DFT results

| compound | case | method | formation energy (EF = Eg/2) [eV] |
|---|---|---|---|
| monoclinic rubidium tantalate | vacant rubidium site, site 4g at 0 0.23 0, in the growth that favours it most | r2SCAN with HSE06 band edges | 0.23 |